InAlSb2 (No. 160) was studied in vdW-DF (remark: without LO-TO splitting), where its highest Γ-point phonon frequency equals 291 cm^-1.